First-principles data

DD-RSH-CAM gives Pd on the Si site (Pd_Si) in α-silicon nitride (at the 6c position, 4 × N at ⟨d⟩ = 1.74 Å) a distance from the Pd atom to its nearest neighbour, N (charge +2) of 1.81 Å, a displacement of the Pd atom from the lattice site (charge +2) of 0.31 Å, a distance from the Pd atom to its nearest neighbour, N (charge +1) of 1.84 Å, a displacement of the Pd atom from the lattice site (charge +1) of 0.33 Å, a distance from the Pd atom to its nearest neighbour, N (charge 0) of 1.88 Å and a displacement of the Pd atom from the lattice site (charge 0) of 0.30 Å.